Calculated properties

We ran PET-OMat-S+D3(BJ) (machine-learned potential) on a (001) slab of tungsten molybdenum silicide (WMo$_2$Si$_6$) [C222, #21] (13.2 Å thick film) and found that its surface energy is 2.41 J/m². When indium gallium phosphide (InGa$_4$P$_5$) [Cm, #8] is calculated with PET-MAD-S 1.6 (machine-learned potential), the shear modulus (Hill average) is 45.26 GPa, the Young's modulus (Hill average) is 113.0 GPa, the Poisson's ratio (Hill average) is 0.249, the Vickers hardness (empirical estimate) is 6.835 GPa, the longitudinal speed of sound in a polycrystal is 5.617 km/s and the transverse speed of sound in a polycrystal is 3.248 km/s. We ran DFT (PBEsol) on a (001) slab of thallium chloride (TlCl) [Fm-3m, #225] (13.1 Å thick film) and found that its electron affinity is 2.71 eV. When the neutral H$_{i}$ defect in Ti$_2$CN [R-3m, #166] (28 atoms/cell) is calculated with DFT (PBE), the largest shift of a host atom is 0.110 Å.